Computed values

ZrPdCuSn (F-43m) | HSE12s | elastic constant C44 70.38 GPa | Poisson's ratio (Hill average) 0.372
CuPd (P-6m2) | PET-OMAD-S (machine-learned potential) | elastic constant C44 49.92 GPa | Poisson's ratio (Hill average) 0.344 | longitudinal speed of sound in a polycrystal 4.872 km/s | transverse speed of sound in a polycrystal 2.373 km/s | elastic Debye temperature 336.4 K
MgZrCuZn (F-43m) | PBEsol | elastic constant C44 73.67 GPa | Poisson's ratio (Hill average) 0.277 | longitudinal speed of sound in a polycrystal 5.277 km/s | transverse speed of sound in a polycrystal 2.929 km/s | elastic Debye temperature 382.8 K
Sc6InN7 (I4/mmm) | PBEsol | elastic constant C44 153.7 GPa | Poisson's ratio (Hill average) 0.208 | longitudinal speed of sound in a polycrystal 8.982 km/s | transverse speed of sound in a polycrystal 5.452 km/s | elastic Debye temperature 797.9 K
GaAlTe3 (R3c) | r²SCAN | elastic constant C44 13.58 GPa | Poisson's ratio (Hill average) 0.345 | longitudinal speed of sound in a polycrystal 3.753 km/s | transverse speed of sound in a polycrystal 1.824 km/s | elastic Debye temperature 202.2 K
BeO (P42/mnm) | PET-OMAD-S (machine-learned potential) | elastic constant C44 120.8 GPa | Poisson's ratio (Hill average) 0.257 | longitudinal speed of sound in a polycrystal 11.01 km/s | transverse speed of sound in a polycrystal 6.297 km/s | elastic Debye temperature 1081 K [lab value: BeO (P63mc): Poisson's ratio = 0.26 (ceramic, 99.5% BeO), transverse speed of sound = 7.03 km/s (ceramic, sample density 2.84 g/cm3, not fully dense), Debye temperature = 1173 K; BeO (wurtzite, P63mc): longitudinal speed of sound = 12.391 km/s (298 K, Hill average from single-crystal constants, ultrasonic pulse)]
CaIr2O6 (P-31m) | MACE-MPA-0 (machine-learned potential) | elastic constant C44 27.27 GPa | Poisson's ratio (Hill average) 0.344 | longitudinal speed of sound in a polycrystal 4.307 km/s | transverse speed of sound in a polycrystal 2.100 km/s | elastic Debye temperature 294.5 K
Hf4AgZnN2 (P-6m2) | PET-MAD-S 1.6 (machine-learned potential) | elastic constant C44 44.98 GPa | Poisson's ratio (Hill average) 0.300 | longitudinal speed of sound in a polycrystal 4.290 km/s | transverse speed of sound in a polycrystal 2.294 km/s | elastic Debye temperature 304.4 K
Au3Hg2In3Te8 (P-4) | PBEsol | elastic constant C44 21.35 GPa | Poisson's ratio (Hill average) 0.358 | longitudinal speed of sound in a polycrystal 3.033 km/s | transverse speed of sound in a polycrystal 1.425 km/s | elastic Debye temperature 148.7 K
Pb3GeO8 (R-3) | PBEsol | elastic constant C44 54.13 GPa | Poisson's ratio (Hill average) 0.319 | longitudinal speed of sound in a polycrystal 5.191 km/s | transverse speed of sound in a polycrystal 2.678 km/s | elastic Debye temperature 392.2 K
ordered Cd0.25Zn0.75Se0.25Te0.75 (R3m) | PET-OMAD-S (machine-learned potential) | elastic constant C44 18.32 GPa | highest zone-centre vibration of the computed cell 185.6 cm⁻¹ | Poisson's ratio (Hill average) 0.314 | longitudinal speed of sound in a polycrystal 3.673 km/s | transverse speed of sound in a polycrystal 1.912 km/s | elastic Debye temperature 209.7 K
MgAl2HfO6 (R3) | MACE-MPA-0 (machine-learned potential) | elastic constant C44 85.99 GPa | Poisson's ratio (Hill average) 0.266 | longitudinal speed of sound in a polycrystal 7.060 km/s | transverse speed of sound in a polycrystal 3.984 km/s | elastic Debye temperature 612.5 K
MgAg3B (P63/mmc) | PET-OMAD-S (machine-learned potential) | elastic constant C44 49.87 GPa | Poisson's ratio (Hill average) 0.333 | longitudinal speed of sound in a polycrystal 4.531 km/s | transverse speed of sound in a polycrystal 2.267 km/s | elastic Debye temperature 305.1 K
Mg3InAlS6 (R3m) | PET-OMat-S+D3(BJ) (machine-learned potential) | elastic constant C44 11.18 GPa | Poisson's ratio (Hill average) 0.385
Ca4Ga2Al (R-3m) | SevenNet-0 (machine-learned potential) | elastic constant C44 13.25 GPa | Poisson's ratio (Hill average) 0.368 | longitudinal speed of sound in a polycrystal 3.888 km/s | transverse speed of sound in a polycrystal 1.774 km/s | elastic Debye temperature 194.1 K
Ba5Bi2OSe (P4/mmm) | MACE-MPA-0 (machine-learned potential) | elastic constant C44 14.31 GPa | Poisson's ratio (Hill average) 0.256 | longitudinal speed of sound in a polycrystal 3.055 km/s | transverse speed of sound in a polycrystal 1.749 km/s | elastic Debye temperature 170.4 K
BaCdO2 (R-3m) | PET-OMAD-S (machine-learned potential) | elastic constant C44 36.02 GPa | Poisson's ratio (Hill average) 0.398 | longitudinal speed of sound in a polycrystal 4.125 km/s | transverse speed of sound in a polycrystal 1.696 km/s | elastic Debye temperature 225.5 K
HfTeH2 (R3m) | PET-OMAD-S (machine-learned potential) | elastic constant C44 61.58 GPa | Poisson's ratio (Hill average) 0.170 | longitudinal speed of sound in a polycrystal 4.522 km/s | transverse speed of sound in a polycrystal 2.852 km/s | elastic Debye temperature 394.9 K
YPdP (P63/mmc) | WC | elastic constant C44 46.48 GPa | Poisson's ratio (Hill average) 0.322 | longitudinal speed of sound in a polycrystal 5.332 km/s | transverse speed of sound in a polycrystal 2.731 km/s | elastic Debye temperature 344.6 K
ordered Cd0.4Zn0.6S0.2Se0.8 (R3m) | PET-OMat-S (machine-learned potential) | elastic constant C44 19.08 GPa | Poisson's ratio (Hill average) 0.315 | longitudinal speed of sound in a polycrystal 4.002 km/s | transverse speed of sound in a polycrystal 2.080 km/s | elastic Debye temperature 236.0 K
InSnO2 (R-3m) | SevenNet-0 (machine-learned potential) | elastic constant C44 15.96 GPa | Poisson's ratio (Hill average) 0.364 | longitudinal speed of sound in a polycrystal 4.630 km/s | transverse speed of sound in a polycrystal 2.143 km/s | elastic Debye temperature 282.2 K
Ti2PtAl3 (R-3m) | EAM (force field) (remark: doubtful: it relaxed to a cell whose proportions differ from the given one's by over 8%) | elastic constant C44 28.66 GPa | Poisson's ratio (Hill average) 0.375 | longitudinal speed of sound in a polycrystal 4.611 km/s | transverse speed of sound in a polycrystal 2.065 km/s | elastic Debye temperature 271.6 K
ordered K0.5Na0.5ZnAs (P-3m1) | PET-OMat-S (machine-learned potential) | elastic constant C44 12.38 GPa | Poisson's ratio (Hill average) 0.210 | longitudinal speed of sound in a polycrystal 4.054 km/s | transverse speed of sound in a polycrystal 2.458 km/s | elastic Debye temperature 276.3 K
CoPdNi4 (F-43m) | PBEsol | elastic constant C44 105.8 GPa | largest spin moment on one atom 2.019 μB | Poisson's ratio (Hill average) 0.309 | longitudinal speed of sound in a polycrystal 5.881 km/s | transverse speed of sound in a polycrystal 3.091 km/s | elastic Debye temperature 456.7 K
ScAlSi (P-62m) | PET-OMAD-S (machine-learned potential) | elastic constant C44 61.18 GPa | Poisson's ratio (Hill average) 0.272 | longitudinal speed of sound in a polycrystal 7.019 km/s | transverse speed of sound in a polycrystal 3.929 km/s | elastic Debye temperature 508.7 K
YPd2Si2 (I4/mmm) | PET-OMAD-S (machine-learned potential) | elastic constant C44 71.63 GPa | Poisson's ratio (Hill average) 0.326 | longitudinal speed of sound in a polycrystal 5.340 km/s | transverse speed of sound in a polycrystal 2.711 km/s | elastic Debye temperature 354.4 K
SrAu2As2 (I4/mmm) | PET-OMAD-S (machine-learned potential) | elastic constant C44 7.60 GPa | Poisson's ratio (Hill average) 0.419 | longitudinal speed of sound in a polycrystal 3.109 km/s | transverse speed of sound in a polycrystal 1.161 km/s | elastic Debye temperature 140.8 K
BaSrAgGe (R3m) | PET-MAD-S 1.6 (machine-learned potential) | elastic constant C44 2.10 GPa | Poisson's ratio (Hill average) 0.273
ordered In0.5Al0.5BN2 (I-4) | MACE-MPA-0+D3(BJ) (machine-learned potential) | elastic constant C44 159.7 GPa | Poisson's ratio (Hill average) 0.274 | Vickers hardness (empirical estimate) 17.38 GPa | longitudinal speed of sound in a polycrystal 8.396 km/s | transverse speed of sound in a polycrystal 4.686 km/s | elastic Debye temperature 755.5 K
PtAg2In (I-4m2) | SevenNet-0 (machine-learned potential) (remark: doubtful: it relaxed to a cell whose proportions differ from the given one's by over 8%) | elastic constant C44 35.81 GPa | Poisson's ratio (Hill average) 0.412 | longitudinal speed of sound in a polycrystal 3.462 km/s | transverse speed of sound in a polycrystal 1.341 km/s | elastic Debye temperature 173.1 K
Cd7S5Se2 (R3m) | PET-OMAD-S (machine-learned potential) | elastic constant C44 13.72 GPa | Poisson's ratio (Hill average) 0.372 | longitudinal speed of sound in a polycrystal 3.937 km/s | transverse speed of sound in a polycrystal 1.776 km/s | elastic Debye temperature 202.2 K
ZrRuZn2 (P4/mmm) | PET-OMat-S (machine-learned potential) | elastic constant C44 58.48 GPa | Poisson's ratio (Hill average) 0.360